Simulation summary

crystal, space group, case, theory, result
Cr3As, Pm-3n, "neutral interstitial C, supercell size: 32 atoms", rev-vdW-DF2, density of states within about 0.4 eV of the Fermi level 0.948 states/eV per atom
MoW2Ge2Si4 (110), I4mm, 6.9 Å thick film, r2SCAN+SOC, work function 4.31 eV
Ag5Pd (100), Cmmm, 8.1 Å thick film, DFT (r2SCAN), mean distance to the nearest neighbour 2.810 Å; distance between the film's outermost nuclei 6.139 Å; shortest distance between two atoms 2.772 Å
NiCo2Hf3Si3, P3m1, "neutral Si self-interstitial, 36-atom cell, μi = μi(pure element)", DFT (PBEsol), formation energy -1.17 eV
Al4AgYGe2 (10-10), R-3m, 4.9 Å thick film, DFT (PBEsol), density of states within about 0.2 eV of the Fermi level 0.638 states/eV per atom
Pd3Ge (010), Pnma, 7.8 Å thick film, hybrid DFT (HSE06), work function 4.33 eV
NiCoRu2Ge4 (010), Cm, 7.5 Å thick film, DFT (r2SCAN), density of states within about 0.2 eV of the Fermi level 0.544 states/eV per atom
K2Li2ThS4, C2/m, -, PET-MAD-S 1.6 (machine-learned potential), bulk modulus 34 GPa
In3YLa2Se4S2, P-1, -, DFT (r2SCAN), theoretical band gap 1.46 eV
Zn2La2AsSbO2, P4mm, -, DFT (r2SCAN), lattice constant a 4.158 Å; lattice constant c 9.363 Å
In9Rh2, P2_1/c, "Pt atom occupying a Rh lattice site, 1 out of 8", r2SCAN+rVV10, density of states within about 0.4 eV of the Fermi level 0.306 states/eV per atom
CaPtGa6, P4/mmm, "Pd substituting for Pt, 1 in 4", r2SCAN+SOC, density of states within about 0.4 eV of the Fermi level 0.267 states/eV per atom